Calculated properties

1. carbon dangling bond back-bonded to three silicon atoms near the interface of SiO2 on the polar basal faces of 4H-SiC (model #4), 0.8 Å into the 4H-SiC from interface 2, the C face, (000-1), of 4H-SiC against SiO2, total charge 0, reaction: C• + H2 → C-H + H: HISS (remark: one path at one site in one model; the same calculation in HSE06 missed its lab check) E_a (forward) 0.68 eV, reverse activation energy 0.71 eV, energy change of the reaction (products minus reactants) -0.03 eV
2. amorphous InGaZnO4 (a-InGaZnO4), In atom (bonded to 6 O at 2.09 to 2.35 Å), defect-free, melt-quenched sample 8: HSE06 on r2SCAN geometries (remark: such values missed their lab check, which had only other elements; a learned potential made the glass) C_Q (e²qQ/h) of ¹¹⁵In 148 MHz
3. a parallel bilayer of MoSe2 in AbA BcB stacking, at -1% biaxial strain, sites lettered from the bottom, anions in capitals: r2SCAN+rVV10 (remark: not checked against measurements) absolute Γ-point VBM position (referenced to the vacuum above) -5.465 eV, fraction of the VBM state localized on layer 1 from the bottom 47 %, fraction of the VBM state localized on layer 2 from the bottom 53 %, CBM at 0.55 of Γ→K vs. vacuum (top surface) -4.024 eV, fraction of the CBM state localized on layer 1 from the bottom 58 %, fraction of the CBM state localized on layer 2 from the bottom 42 %
4. gas-phase dissociative ionization e⁻ + B(OiPr)2 → B(OiPr) + OiPr⁺ (rearranged) + 2 e⁻: B2GP-PLYP-D3(BJ)//ωB97X-D3(BJ) (remark: not checked against measurements) thermodynamic threshold (T = 0 K) 9.35 eV